Calculated properties

La2Ga2Sn in P4/mbm was studied in r2SCAN+SOC, where its density of states within about 0.4 eV of the Fermi level equals 0.525 states/eV per atom.